Calculated properties

2H-WS2 (space group P63/mmc), interstitial H, 2H polytype, at the measured lattice, charge +1, D3h symmetry | DFT (r2SCAN) | interatomic distance d_H–W from the defect H, averaged over 3 adjacent W atoms 1.849 Å | total magnetic moment (spin contribution) 0 μB
vacancy-compensated Mg-doped Pca2₁ HfO2, Mg on 3.12% of cation sites and vacancies on 1.56% of O sites, coherent with the (001) plane of the polar phase at +1% biaxial strain, in its own most stable orientation, one SQS supercell (Hf31MgO63) | HSE06 on r²SCAN+rVV10 geometries (remark: not checked against measurements) | highest occupied level relative to that of the polar Pca2_1 film, aligned at the anions -0.01 eV | conduction band edge relative to that of the polar Pca21 film, with levels aligned at the anions 0.03 eV
the aqueous cleavage of the Si-N bond of Si(NHSiH3)2F-NHSiH3 (a cluster model of silicon nitride) by water (helped by H2PO4⁻), 3 further explicit waters, etchant at 1 mol/L, associative path | PBE0-D3(BJ)/SMD//B3LYP-D4 (remark: this method missed its lab check; the change with temperature is unreliable; ωB97M-V's Si-N barriers are far below those from measured etch rates) | log10(k_Eyring/s⁻¹) per bond at 80 °C with 1 mol/L etchant 4.9 | log10(k_Eyring/s⁻¹) per bond at 160 °C with 1 mol/L etchant 4.5
Cu (space group Fm-3m), (111) cleavage through a layer of interstitial H, H areal density 6.03 nm⁻², i.e. 1 per 3 in-plane primitive cells, uncharged cell, interlayer spacing 2.06 Å at the cut | RPBE on rescaled r²SCAN geometries (remark: not checked against measurements) | relaxed W_sep (total for the two surfaces) 1.651 J/m2